PbTh2O4F2 (P-3m1, trigonal) was studied in DD-r2SCANH with spin-orbit coupling, where its bandgap difference (lowest direct − fundamental, DD-r2SCANH) equals 0.11 eV.